Computed values

1. TiPdPt (Pnma): DFT (r2SCAN) total DOS at the Fermi energy calculated with SOC 0.56 per eV per atom
2. CaAg$_2$SnS$_4$ (I$\bar{4}$2m): r2SCAN+rVV10 G 7.5 GPa, modulus of elasticity 21.5 GPa, Poisson's ratio 0.43, ρ$_{calc}$ 4.15 g/cm^3, bulk modulus −V(∂P/∂V) 42.3 GPa, universal anisotropy 2.9